Simulation summary

Formula & Case & Method & Remark & Result \\
\hline
freestanding (100) film of orthorhombic TiO$_{2}$ (brookite, space group Pbca) with a thickness of 6 cation layers & indexed in a 9.2 × 5.4 × 5.1 Å basis, double-sided HCl adsorption, 1 per side per 28 Å² cell & r²SCAN+rVV10 & not checked against measurements & mean bond length in cation plane 1 from each surface, averaged over both sides 1.936 Å; mean bond length in cation plane 2 from each surface, averaged over both sides 1.940 Å; mean bond length in cation plane 3 from each surface, averaged over both sides 1.944 Å \\
a free-standing (011) film of 8 cation layers cut from polar orthorhombic (Pca21) Hf0.5Zr0.5O2 & polar axis c, Hf and Zr in alternate planes, with 1 × (NH2⁻ added on the positive face and H⁺ added on the negative face) per 37 Å² cell & r²SCAN+rVV10 & not checked against measurements & avg. bond length (cation layer no. 1 from the +P surface) 2.096 Å; avg. bond length (cation layer no. 2 from the +P surface) 2.136 Å; avg. bond length (cation layer no. 3 from the +P surface) 2.144 Å; avg. bond length (cation layer no. 4 from the +P surface) 2.140 Å; avg. bond length (cation layer no. 5 from the +P surface) 2.139 Å; avg. bond length (cation layer no. 6 from the +P surface) 2.137 Å \\
slab model of the monoclinic HfO$_{2}$ (-101) surface (P21/c, free-standing, 8 cation layers) & no adsorbates & r²SCAN+rVV10 & not checked against measurements & mean bond length in cation plane 1 from each surface, averaged over both sides 2.064 Å; mean bond length in cation plane 2 from each surface, averaged over both sides 2.122 Å; mean bond length in cation plane 3 from each surface, averaged over both sides 2.130 Å; mean bond length in cation plane 4 from each surface, averaged over both sides 2.126 Å \\
a free-standing (011) film of 8 cation layers cut from polar orthorhombic (Pca21) ZrO2 & polar axis c, with 2 H2O taken up on each face per 38 Å² cell & r²SCAN+rVV10 & not checked against measurements; it may have no barrier to the lower form; only metastable & avg. bond length (cation layer no. 1 from the +P surface) 2.123 Å; avg. bond length (cation layer no. 2 from the +P surface) 2.154 Å; avg. bond length (cation layer no. 3 from the +P surface) 2.126 Å; avg. bond length (cation layer no. 4 from the +P surface) 2.132 Å; avg. bond length (cation layer no. 5 from the +P surface) 2.129 Å; avg. bond length (cation layer no. 6 from the +P surface) 2.138 Å \\
free-standing (110) film of 16 cation layers cut from zinc blende (F-43m) GaN & hkl relative to a 4.5 Å × 4.5 Å × 4.5 Å cell, unpassivated & r²SCAN+rVV10 & not checked against measurements & mean bond length in cation plane 1 from each surface, averaged over both sides 1.868 Å; mean bond length in cation plane 2 from each surface, averaged over both sides 1.949 Å; mean bond length in cation plane 3 from each surface, averaged over both sides 1.954 Å; mean bond length in cation plane 4 from each surface, averaged over both sides 1.948 Å; mean bond length in cation plane 5 from each surface, averaged over both sides 1.948 Å; mean bond length in cation plane 6 from each surface, averaged over both sides 1.948 Å \\
6-cation-layer free-standing (10-10) slab of hexagonal wurtzite ZnO (P63mc) & 2×1 cell, with 1 × (3 O replaced by 2 N) on each face per 34 Å² cell & r²SCAN+rVV10 & not checked against measurements & mean bond length in cation plane 1 from each surface, averaged over both sides 1.879 Å; mean bond length in cation plane 2 from each surface, averaged over both sides 1.982 Å; mean bond length in cation plane 3 from each surface, averaged over both sides 1.969 Å \\